- Ti2Co2Al in Immm: HSE θ_D from elastic constants 462.6 K